At the hybrid DFT (HSE06) level, a near-interfacial O vacancy in the HfO2/InP(001) heterostructure (In-terminated substrate) (3.3 Å into the amorphous HfO2 from interface 1, the upper cation-terminated (001) face of InP against HfO2, at a site bonded to 4 Hf) (remark: one site in one model; not converged with the cell's size; a lower structure may be missing; this method missed its lab check) shows an effective correlation energy U (negative for negative-U behavior), charge state +1 of -2.72 eV.
At the HISS level, interstitial H near the interface of amorphous Al2O3 on amorphous Si3N4 (3.8 Å into the amorphous Si3N4 from interface 2, bonded to 1 N at charge +1, bonded to 1 Si at charge -1) (remark: one site in one model; its rebonding leaves an atom further out short of a bond; the H stays a proton, with its electrons on the stack's own atoms; not converged with the cell's size; its depth differs with its charge; the same calculation in HSE06 missed its lab check) shows an effective correlation energy U (negative for negative-U behavior), charge state 0 of -2.44 eV.
At the TASK level, interstitial O near the interface of amorphous ZrO2 on amorphous Al2O3 (2.6 Å into the amorphous Al2O3 from interface 2, bonded to 2 Al + 1 O at charge +2, bonded to 3 Al at charge -2) (remark: one site in one model; the defect moves or rebonds away from this site; not converged with the cell's size; its depth differs with its charge; the same calculation in HSE06 missed its lab check) shows an effective correlation energy U (negative for negative-U behavior), charge state -1 of -0.10 eV.
According to TASK, interstitial O atom in the vicinity of the a-HfO2/a-InGaZn4O7 interface (distance to interface 1 = 2.4 Å, in a-HfO2, local coordination 3 Hf + 1 O at q = +2, 4 Hf at q = -2) (remark: one site in one model; the defect moves or rebonds away from this site; its depth differs with its charge; the same calculation in HSE06 missed its lab check) has an effective correlation energy U (negative for negative-U behavior), charge state +1 of -1.50 eV.
At the HISS level, near-interface O interstitial in Si2N2O/Si(001) (1.8 Å into Si, measured from interface 2, 2 Si bonds (q = 0), 2 Si bonds (q = -2)) (remark: one site in one model; the same calculation in HSE06 missed its lab check) shows an effective correlation energy U (negative for negative-U behavior), charge state -1 of -3.47 eV.
At the TASK level, interstitial H near the interface of HfO2 on In-terminated InAs(001) (7.1 Å into the InAs from interface 2, the lower cation-terminated (001) face of InAs against HfO2, bonded to 1 As at charge +1, bonded to 1 In at charge -1) (remark: one site in one model; its depth differs with its charge; the same calculation in HSE06 missed its lab check) shows an effective correlation energy U (negative for negative-U behavior), charge state 0 of -1.15 eV.
At the DFT (r2SCAN) level, a regular Si atom (as a self-trapping site) near the interface of monoclinic HfO2(001) on amorphous SiO2 (distance to interface 1 = 0.6 Å, in a-SiO2, O coordination number 4) (remark: one site in one model; the carrier is trapped on other atoms nearby; involves a charge at which the stack's own anions bond to each other; the same calculation in HSE06 missed its lab check) shows an effective correlation energy U (negative for negative-U behavior), charge state +1 of 0.04 eV.
According to DFT (r2SCAN), an H interstitial near the interface of pseudomorphic In0.5Ga0.5As with InP(001) (3.4 Å deep on the InP side of interface 1, q = +1 bonds to 1 P, q = -1 bonds to 1 In) (remark: one site in one model; its depth differs with its charge; the same calculation in HSE06 missed its lab check) has an effective correlation energy U (negative for negative-U behavior), charge state 0 of -0.55 eV.
At the HISS level, interstitial C near the interface of nitrided SiO2 on 4H-SiC(11-20) (0.9 Å into the amorphous SiO2 from interface 2, bonded to 1 N at charge +2, bonded to 1 H + 1 O + 2 Si at charge -2) (remark: one site in one model; the same calculation in HSE06 missed its lab check) shows an effective correlation energy U (negative for negative-U behavior), charge state +1 of -0.09 eV.
At the DFT (r2SCAN) level, interstitial O near the interface of amorphous Al2O3 on amorphous InGaZnO4 (6.0 Å into the amorphous InGaZnO4 from interface 2, bonded to 2 O at charge +2, bonded to 1 Ga + 3 In + 1 Zn at charge -2) (remark: one site in one model; includes a wider rearrangement of the stack; the defect moves or rebonds away from this site; not converged with the cell's size; the same calculation in HSE06 missed its lab check) shows an effective correlation energy U (negative for negative-U behavior), charge state +1 of 0.02 eV and an effective correlation energy U (negative for negative-U behavior), charge state -1 of -0.65 eV.
At the HISS level, a Si vacancy near the interface of Al2O3 on Si(001) (8.6 Å into the Si from interface 2, the lower (001) face of Si against Al2O3, at a site bonded to 4 Si) (remark: one site in one model; a nearby site is lower; a lower state of another sort isn't counted; a broken-symmetry spin state; the same calculation in HSE06 missed its lab check) shows an effective correlation energy U (negative for negative-U behavior), charge state +1 of 0.40 eV.
At the DFT (r2SCAN) level, a near-interface V_Ga for SiO2 on polar-face Al0.25Ga0.75N (Al0.25Ga0.75N side of interface 1 (metal face (0001), against SiO2), 5.8 Å deep, coordinated by 4 N) (remark: one site in one model; a broken-symmetry spin state; the same calculation in HSE06 missed its lab check) shows an effective correlation energy U (negative for negative-U behavior), charge state 0 of 0.42 eV.
According to TASK, an O vacancy near the interface of amorphous La2O3 on amorphous HfO2 (0.5 Å into the amorphous La2O3 from interface 1, at a site bonded to 1 Hf + 3 La) (remark: one site in one model; the same calculation in HSE06 missed its lab check) has an effective correlation energy U (negative for negative-U behavior), charge state 0 of 0.14 eV and an effective correlation energy U (negative for negative-U behavior), charge state -1 of 0.66 eV.
According to DFT (r2SCAN), V_Ga near the interface of pseudomorphic Al0.5Ga0.5N on GaN(0001) (1.6 Å into Al0.5Ga0.5N from interface 1, Ga-face (0001) GaN against Al0.5Ga0.5N, site bonded to 4 N) (remark: one site in one model; a broken-symmetry spin state; the same calculation in HSE06 missed its lab check) has an effective correlation energy U (negative for negative-U behavior), charge state 0 of 0.92 eV.
According to hybrid DFT (HSE06), Hf-site Ga near the a-HfO2/a-InGaZnO4 interface (distance to interface 2 = 1.7 Å, in a-HfO2, O coordination number 6) (remark: one site in one model; involves a charge at which the stack's own anions bond to each other; this method missed its lab check) has an effective correlation energy U (negative for negative-U behavior), charge state 0 of -0.60 eV.
At the TASK level, interstitial O near the interface of SiO2 on the polar faces of GaN (0.1 Å into the GaN from interface 1, the Ga face, (0001), of GaN against SiO2, bonded to 2 Si at charge 0, bonded to 2 Ga at charge -2) (remark: one site in one model; the defect moves or rebonds away from this site; the same calculation in HSE06 missed its lab check) shows an effective correlation energy U (negative for negative-U behavior), charge state -1 of 0.57 eV.
At the TASK level, interstitial H near the β-Ga2O3(010)/a-SiO2 interface (1.6 Å inside a-SiO2 from interface 2, coordinated by 1 O (q = +1) or 1 Ga (q = -1)) (remark: one site in one model; the H stays a proton, with its electrons on the stack's own atoms; its depth differs with its charge; the same calculation in HSE06 missed its lab check) shows an effective correlation energy U (negative for negative-U behavior), charge state 0 of -1.12 eV.
At the DFT (r2SCAN) level, an O-vacancy defect near the HfO2(100) (orthorhombic)/Al2O3 (amorphous) interface (at a depth of 1.0 Å in amorphous Al2O3 from interface 2, with 2 Al and 1 Hf nearest neighbors) (remark: one site in one model; a lower structure may be missing; the same calculation in HSE06 missed its lab check) shows an effective correlation energy U (negative for negative-U behavior), charge state +1 of 0.46 eV.
According to hybrid DFT (HSE06), a near-interface Si vacancy, HfO2/SiO2 on (001) Si0.75Ge0.25 strained to the Si lattice (4.5 Å into the Si0.75Ge0.25 from interface 4, the lower (001) face of Si0.75Ge0.25 against SiO2, site bonded to 1 Ge + 3 Si) (remark: one site in one model; includes a wider rearrangement of the stack; not converged with the cell's size; this method missed its lab check) has an effective correlation energy U (negative for negative-U behavior), charge state +1 of 0.30 eV, an effective correlation energy U (negative for negative-U behavior), charge state 0 of 0.39 eV and an effective correlation energy U (negative for negative-U behavior), charge state -1 of 0.39 eV.
At the DFT (r2SCAN) level, substitutional N on the O site in amorphous Ga-Zn-O (Ga:Zn = 1:2) (at an O position whose bonds measured 1.89 and 1.95 Å to Ga and 2.09 and 2.15 Å to Zn before the defect was created) (remark: a learned potential made the glass; not checked against measurements, and a related check on crystals missed; a single hole may be bound too weakly; one site in one model; may include the glass's own relaxation) shows an effective U of the defect of -0.26 eV.
At the hybrid DFT (HSE06) level, Ga substituting for As near the interface of Al2O3 with the cation-terminated In0.5Ga0.5As(001) surface (8.0 Å deep in In0.5Ga0.5As, measured from interface 1 (upper cation-terminated (001) face of In0.5Ga0.5As against Al2O3), 2 Ga + 2 In neighbours) (remark: one site in one model; this method missed its lab check) shows an effective correlation energy U (negative for negative-U behavior), charge state +1 of 0.25 eV, an effective correlation energy U (negative for negative-U behavior), charge state 0 of 0.53 eV and an effective correlation energy U (negative for negative-U behavior), charge state -1 of 0.34 eV.
At the DFT (r2SCAN) level, interstitial H near the interface of nitrided SiO2 on Si(110) (5.1 Å inside a-SiO2 from interface 2, coordinated by 1 O (q = +1) or 1 Si (q = -1)) (remark: one site in one model; its depth differs with its charge; the same calculation in HSE06 missed its lab check) shows an effective correlation energy U (negative for negative-U behavior), charge state 0 of -1.83 eV.
At the DFT (r2SCAN) level, an N vacancy near the interface of Si3N4 on GaN(1-100) (1.6 Å into the GaN from interface 2, at a site bonded to 4 Ga) (remark: one site in one model; the same calculation in HSE06 missed its lab check) shows an effective correlation energy U (negative for negative-U behavior), charge state 0 of 0.12 eV and an effective correlation energy U (negative for negative-U behavior), charge state -1 of 1.09 eV.
At the HISS level, interstitial Cl atom in the vicinity of the a-SiO2/a-InGaZnO4 interface (0.1 Å from interface 2 in a-InGaZnO4, bonded to 1 O for q = +1 and to 1 In + 1 Si for q = -1) (remark: one site in one model; the same calculation in HSE06 missed its lab check) shows an effective correlation energy U (negative for negative-U behavior), charge state 0 of -1.15 eV.